Calculated properties

crystal  space group  theory  result
CaRe4B4  P42/n, tetragonal  DFT-PBEsol  shear modulus of elasticity 128 GPa; Young's modulus (Y) 329 GPa
MoAs2Te2  P63/mmc, hexagonal  r²SCAN+rVV10  ρ 6.34 g cm⁻³; decomposition energy (negative if stable) 18 meV atom⁻¹; cohesion energy 3.58 eV per atom